Computed values

Within RPBE//r2SCAN+rVV10, the removal of one surface atom as Si(g) on Si0.5Ge0.5(100), with OH on each dimer's Si and H on its Ge, on alternate sides of the row (1.23 nm² cell) (remark: not checked against measurements; an upper bound; one random arrangement of the alloy) is found to have an E_removal (easiest site found, any ligands from the surface) of 5.66 eV. A substrate-free layer, 2.31 nm thick, parallel to the (100) plane of Ir (iridium) (space group No. 225) (thickness of 12 atomic planes) was studied in r2SCAN (remark: this method missed its lab check on elements' work functions), where its electron work function equals 5.65 eV. Within r2SCAN+rVV10, the reaction [C5H8O2]H* + RuO4 → [C5H8O2]ORuO2(OH)* at a full inhibitor layer of pivalic acid (bound by tBuCOOH + OH* → C5H9O2* + H2O; 0.7 per nm²) on methylated a-SiO₂ (SiOCH model) with 2.8 Si-CH₃ and 1.4 OH per nm² (surface cell area 1.45 nm²) (remark: not checked against measurements; one patch of a glass that a learned potential made; the slab may have a lower form) is found to have an ETS relative to the separated reactants of 0.63 eV, a barrier height measured from the adsorbed state of 1.24 eV and an energy change of reaction from isolated reactants to adsorbed products of -1.35 eV. A surface Mo atom (bonded to 10 Mo, and to 2 C and Ru of the adsorbate; 0.1 Å below the adsorbate-free surface's top heavy atom) beside intact adsorbed tricarbonyl(2,3-dimethylbutadiene)ruthenium on bare Mo(110) (coverage 0.89 per nm²) was studied in r2SCAN ΔSCF on r2SCAN+rVV10 geometries (remark: its lab check passed, but had no case like this; at best metastable, as a reacted form is lower), where its EB(Mo 3d5/2) (EF = 0, calibrated to one experimental line) equals 227.45 eV, its Mo 3d5/2 chemical shift referenced to the substrate's own Mo 3d5/2 line equals -0.44 eV, its Mo 3d5/2 initial-state shift vs. the substrate line equals -0.41 eV and its final-state term of ΔEB(Mo 3d5/2) relative to the substrate peak equals -0.03 eV. Within r2SCAN-D4//ωB97X-D3(BJ), the removal of one iodine atom from an isolated AlFI₂ molecule to leave AlFI (remark: not checked against measurements) is found to have a BDE(0 K) of 3.33 eV. The reaction Co(hfac)* + Cl* + Hhfac(g) → Co(hfac)2* + HCl(g) at a top Co atom (originally bonded to 5 Cl) on CoCl₂(10-14) (1.49 nm² supercell) was studied in HSE06-D3(BJ)//r2SCAN+rVV10 (remark: not checked against measurements; crowded by its periodic images), where its ΔE_uptake of the ligand equals 0.32 eV. Within ωB97X-D3(BJ), the reactant complex of the gas-phase reaction HfCp2Cl2 + SiH(OSiH3)3 → Hf(Si(OSiH3)3)CpCl2 + CpH (singlet; second reactant: a molecular model of a hydride; surface modeled: silica) is found to have a d(H–C) for the bond formed by the reaction of 3.06 Å and a MBO of the H–C bond that forms in the reaction of 0.00. a free-standing (-111) film of 8 cation layers cut from monoclinic (P21/c) ZrO2 (in-plane lattice relaxed, with areas as cut, bare) was studied in r2SCAN+rVV10 (remark: not checked against measurements), where its interlayer separation Δz between cation planes 1 and 2 (plane 1 at the surface, two-face average) equals 3.186 Å, its interlayer separation Δz between cation planes 2 and 3 (plane 1 at the surface, two-face average) equals 3.177 Å, its interlayer separation Δz between cation planes 3 and 4 (plane 1 at the surface, two-face average) equals 3.175 Å and its interlayer separation Δz between cation planes 4 and 5 (plane 1 at the surface, two-face average) equals 3.174 Å.